Q: What does r²SCAN give for PrPt3B (space group P4mm)?
A: The real relative permittivity (n² − k²) at 633 nm is 1.5 and the imaginary dielectric function ε_2(633 nm) is 36.

Task: estimate the r²SCAN result for Au₃Cu₂In (space group Cmmm).
Answer: real relative permittivity (n² − k²) at 633 nm -9.8 and imaginary dielectric function ε_2(633 nm) 7.2

Q: What does r²SCAN give for Nb6ZnSn (space group Cmmm)?
A: The real relative permittivity (n² − k²) at 633 nm is -0.30 and the imaginary dielectric function ε_2(633 nm) is 32.

Q: What does r²SCAN give for Ca2Mo2Si2C (space group C2/m)?
A: The real relative permittivity (n² − k²) at 633 nm is 7.3 and the imaginary dielectric function ε_2(633 nm) is 17.

Q: What does r²SCAN give for Ir₄Mg₃V (space group P4/mmm)?
A: The real relative permittivity (n² − k²) at 633 nm is 9.2 and the imaginary dielectric function ε_2(633 nm) is 28.

Q: What does r²SCAN give for GeIrNi₂ (space group P4/mmm)?
A: The real relative permittivity (n² − k²) at 633 nm is -3.5 and the imaginary dielectric function ε_2(633 nm) is 35.

Q: What does r²SCAN give for InSn₃ (space group Immm)?
A: The real relative permittivity (n² − k²) at 633 nm is -40 and the imaginary dielectric function ε_2(633 nm) is 32.

Task: estimate the r²SCAN result for LaNi2As2 (space group I4/mmm).
Answer: real relative permittivity (n² − k²) at 633 nm -0.76 and imaginary dielectric function ε_2(633 nm) 11

Q: What does r²SCAN give for LuNiSn₄ (space group Cmmm)?
A: The real relative permittivity (n² − k²) at 633 nm is -8.2 and the imaginary dielectric function ε_2(633 nm) is 25.

Task: estimate the r²SCAN result for Au₃Ta (space group P-6m2).
Answer: real relative permittivity (n² − k²) at 633 nm -15 and imaginary dielectric function ε_2(633 nm) 25

Task: estimate the r²SCAN result for IrMnPd₆ (space group Fm-3m).
Answer: real relative permittivity (n² − k²) at 633 nm -14 and imaginary dielectric function ε_2(633 nm) 16

Task: estimate the r²SCAN result for Ba₅Mg₆Sr (space group Immm).
Answer: real relative permittivity (n² − k²) at 633 nm -1.9 and imaginary dielectric function ε_2(633 nm) 13